Simulation summary

formula, case, functional, remark, quadrupole coupling C_Q of ¹¹⁵In [MHz], field-gradient asymmetry η
a-InZnO (In:Zn = 2:1), "In atom (bonded to 4 O; 3.61 Å from the defect) at an O vacancy holding one H (charge +1; as H on metal; the missing O was bonded to 3 In and 1 Zn; nearest metals In at 2.1 Å, In at 2.2 Å, In at 2.5 Å, Zn at 2.7 Å and In at 3.6 Å)", r2SCAN, "such values missed their lab check, which had only other elements; a learned potential made the glass; includes a lasting rearrangement of the glass; the sign means little, as η is near 1", -252, 0.99